{"formula": "amorphous InGaZnO4 (cooled at 3 K/ps)", "case": "Ga atom (with a share of the trapped electrons; neighbours O at 1.88 and 1.88 Å; nearest metal Zn at 2.49 Å; 1.68 Å from the defect) at an O vacancy (charge 0; the missing O was bonded to 1 In, 1 Ga and 2 Zn; nearest metals Ga at 1.7 Å, Zn at 1.7 Å, In at 2.6 Å, Zn at 2.8 Å and Ga at 3.7 Å)", "xc": "LAK on r²SCAN geometries", "remark": "such values missed their lab check; a learned potential made the glass", "quadrupole coupling C_Q of ⁷¹Ga [MHz]": 49.2, "field-gradient asymmetry η": 0.68}